Computed values

1. F12 Li2 Ni3 (P-1): r²SCAN (remark: the magnetic order is undecided) magnetic moment per atom 0.12 Bohr magnetons per atom
2. KNaTaNbO6 (R-3): r²SCAN V/N 14.0 A^3/atom
3. Cu2 Rb1 S4 V1 (Ama2): GGA-PBE density 3.40 g cm⁻³, formation energy ΔEcp relative to the most competing phases -16 meV/atom, cohesive energy Ec 4.03 eV atom⁻¹
4. Mn3Si2O5(OH)4 (P31m): GGA-PBE E_form -1.68 eV atom⁻¹